DFT results

Within r2SCAN+rVV10 with HSE06 band edges, an As vacancy defect in Ba₃Si₂As₄ (space group No. 15) (Wyck. 8f, x/a = 0.24, y/b = 0.43, z/c = 0.25) (remark: further charges may be stable) is found to have a zero-phonon transition energy for electron capture by the q = +3 defect of 1.13 eV, a reorganization energy for electron capture by the q = +3 defect of 0.64 eV, an average phonon energy for electron capture in charge state +3 of 8 meV, a lower bound on the Huang–Rhys factor S for electron capture in charge state +3 of 78.2, a configuration-coordinate crossing-point barrier for electron capture by the +3 charge state of 0.09 eV and a PL peak position for radiative electron capture by the +3 charge state of 0.48 eV.